DFT results

Q: What does rev-vdW-DF2 give for Zr(NMe2)4 adsorbed on bare Cu(111) (coverage 0.67 per nm², intact)?
A: The closest bonding distance of adsorbate Zr to surface Cu is 3.08 angstrom.